Calculated properties

With HSE06-D3(BJ)//r2SCAN+rVV10 with a ωB97M-V cluster correction, we obtain for the etch step (*O)2SiF2 + HF(g) + HF(g) → (*O)SiF3 + *OH + HF(g) (HF breaking the Si-O back bond, with a second HF as the proton's relay; once the site has reacted with 1 HF) on amorphous SiO2 with 1.4 × 10¹⁴ free OH groups/cm² (1.45 nm² slab cell, reaction at the Si with starting bonds of 1.58 and 1.58 Å to F and 1.59 and 1.60 Å to O, of which the 1.60 Å one is cleaved) (remark: not checked against measurements; a better way to the gas may need less; one patch of a glass that a learned potential made; one site of one small amorphous model; the surface is metastable, as it has a lower form) a desorption energy of the gas-phase product of 0.45 eV.